* H₂O on the Mo/Si-terminated (110) surface of tetragonal MoSi₂: r2SCAN+rVV10//rev-vdW-DF2 (remark: the same calculation in rev-vdW-DF2 missed its lab check on binding energies) harmonic free energy of adsorption at 10 Pa and 200 °C 0.27 eV, harmonic free energy of adsorption at 10 Pa and 300 °C 0.48 eV, harmonic free energy of adsorption at 10 Pa and 400 °C 0.69 eV
* Si(100)-(2×1) with two H per dimer, one on each dimer atom, reaction Hf(MeCp)2Me2 → Hf(MeCp)2Me* + Me* (opening one of the surface's Si-Si bonds; Hf(MeCp)2Me2 = dimethylbis(methylcyclopentadienyl)hafnium), 1.18 nm² cell: rev-vdW-DF2//r2SCAN+rVV10 (remark: r2SCAN+rVV10 missed its lab check on barriers; a lower path may exist; a structure isn't fully relaxed; crowded by its periodic images) activation energy from the adsorbed state 1.69 eV, ΔE_TS (vs. separated reactants) 1.13 eV
* bare (110) face of molybdenum, reaction [O]* + MoCl5 → Cl* + [O]MoCl4* at a full inhibitor layer of pivalic acid (bound by tBuCOOH → C5H9O* + O* + ½ H2; 2.6 per nm²), 1.54 nm² cell: optB88-vdW//r2SCAN+rVV10 (remark: not checked against measurements; other bonds change too) energy of the adsorbed products relative to the separated reactants -1.37 eV, reaction energy from the separated reactants to the separated products 0.07 eV
* β-Si₃N₄(0001) surface terminated with 6.0 NH₂ and 6.0 NH per nm², cell's unreacted N-H bonds (18, held in place) around the step N-H* + Hf(OMe)4 → N-Hf(OMe)3* + MeOH, 1.5 nm² cell: PBEsol Born charges (remark: not checked against measurements; rough, from few k-points) total infrared stretching intensity before the reaction step, polarised perpendicular to the surface 180 km/mol